| Compound | Space group | System | Method | Remark | Formation energy with Fermi level at valence band top (charge +1) [eV] | Formation energy with Fermi level at valence band top (charge 0) [eV] |
|---|---|---|---|---|---|---|
| BaZnPF | P4/nmm | La on Ba's site, in the growth that favours it most | r2SCAN with HSE06 band edges | further charges may be stable | -1.07 | 0.14 |